DFT results

## amorphous InGaZnO4 of low density (4.75 g/cm³), O atom (of a hydroxyl; neighbours Ga at 1.93 Å (which has 4 O), In at 2.13 Å (5 O); H at 1.000 Å; 1.0 Å from the defect) at interstitial H (charge -1; as a hydroxyl; nearest metals Ga at 2.4 Å, In at 2.5 Å, Zn at 2.7 Å, In at 2.9 Å and In at 3.0 Å)
r2SCAN ΔSCF results
remark: a learned potential made the glass; metals trap two of the electrons, and in HSE06 such forms are almost never as stable as charge +1; without the cell's charged background, about 0.2 eV higher per unit of positive charge
O 1s core-level binding energy shift relative to the O average in the defect-free film: 0.66 eV